Calculated properties

formula; case; theory; remark; C_Q(¹¹⁵In) [MHz]; asymmetry ηQ of the quadrupole coupling tensor
amorphous InZnO_x (In/Zn = 5/1); "In atom (bonded to 6 O; 3.75 Å from the defect) at interstitial H (charge +1; as a hydroxyl; nearest metals Zn at 2.5 Å, Zn at 2.5 Å, In at 2.7 Å, In at 2.7 Å and In at 2.8 Å)"; DFT-r2SCAN; "such values missed their lab check, which had only other elements; a learned potential made the glass"; 162; 0.28
In2O3 in the amorphous phase; "In atom (with a share of the trapped electrons; neighbours O at 2.07, 2.07, 2.23 and 2.47 Å; nearest metal In at 2.84 Å; 1.63 Å from the defect) at an O vacancy with one H 2.1 Å away (charge -1; as H on metal; the missing O was bonded to 3 In; the metals nearest to the vacant site are In at 1.6 Å, In at 1.8 Å, In at 2.1 Å, In at 3.6 Å and In at 3.8 Å)"; DFT-r2SCAN; "such values missed their lab check, which had only other elements; a learned potential made the glass; it may ionize in a larger cell; metals trap two of the electrons, and in HSE06 such forms are almost never as stable as charge +1"; 253; 0.42